First-principles data

According to r²SCAN + spin-orbit coupling, InVTe₂O₈ in P2₁/c has a r2SCAN gap with the coupling of 3.08 eV.
According to r²SCAN + spin-orbit coupling, ZnTe6O13 in R-3 has a r2SCAN gap with the coupling of 3.44 eV.
According to r²SCAN + spin-orbit coupling, SrZr₃O₄F₆ in Fm3̄m has a r2SCAN gap with the coupling of 5.23 eV.
According to r²SCAN + spin-orbit coupling, Y2MgF8 in C2/m has a r2SCAN gap with the coupling of 8.19 eV.
At the r²SCAN + spin-orbit coupling level, barium azide (Ba(N₃)₂) in P2₁/m shows a r2SCAN gap with the coupling of 4.26 eV.
At the r²SCAN + spin-orbit coupling level, Na₄BaP₂ in R3̄m shows a r2SCAN gap with the coupling of 1.47 eV.
According to r²SCAN + spin-orbit coupling, BaSbTe₃ in P2₁2₁2₁ has a r2SCAN gap with the coupling of 0.40 eV.
According to r²SCAN + spin-orbit coupling, BaBe₂(BO₃)₂ in Fddd has a r2SCAN gap with the coupling of 6.26 eV.
At the r²SCAN + spin-orbit coupling level, Ra2In2O5 in Ima2 shows a r2SCAN gap with the coupling of 1.17 eV.
At the r²SCAN + spin-orbit coupling level, Li₂PbSnSeS₃ in Cm shows a r2SCAN gap with the coupling of 1.72 eV.
At the r²SCAN + spin-orbit coupling level, Zn2IBr3 in Pmm2 shows a r2SCAN gap with the coupling of 2.36 eV.
At the r²SCAN + spin-orbit coupling level, Rb₂NaTlCl₆ in P2₁/c shows a r2SCAN gap with the coupling of 2.70 eV.
At the r²SCAN + spin-orbit coupling level, AgPtF₅ in C2/c shows a r2SCAN gap with the coupling of 0.46 eV.
According to r²SCAN + spin-orbit coupling, TlSeO₃ in P2₁/c has a r2SCAN gap with the coupling of 2.01 eV.
At the r²SCAN + spin-orbit coupling level, KNa₂BiBr₆ in R3 shows a r2SCAN gap with the coupling of 2.85 eV.
According to r²SCAN + spin-orbit coupling, Ba5Se4S in Immm has a r2SCAN gap with the coupling of 2.25 eV.
At the r²SCAN + spin-orbit coupling level, TlPaBr₆ in C2/m shows a r2SCAN gap with the coupling of 2.01 eV.
According to r²SCAN + spin-orbit coupling, ordered Ba₁.₅Sr₀.₅Sn in Ibam has a r2SCAN gap with the coupling of 0.14 eV.
According to r²SCAN + spin-orbit coupling, Na₆PbBr₈ in Fm3̄m has a r2SCAN gap with the coupling of 3.37 eV.
According to r²SCAN + spin-orbit coupling, lead hexafluorozirconate (PbZrF₆) in Cmme has a r2SCAN gap with the coupling of 5.03 eV.
At the r²SCAN + spin-orbit coupling level, Ba₃MgSi₂ in Ibam shows a r2SCAN gap with the coupling of 0.25 eV.
At the r²SCAN + spin-orbit coupling level, ordered CsSr₀.₅Ca₀.₅F₃ in P4/mmm shows a r2SCAN gap with the coupling of 7.42 eV.
At the r²SCAN + spin-orbit coupling level, Rb₂SnCl₂F₂ in I4/mmm shows a r2SCAN gap with the coupling of 2.45 eV.
At the r²SCAN + spin-orbit coupling level, RhSnS in P2₁/c shows a r2SCAN gap with the coupling of 0.26 eV.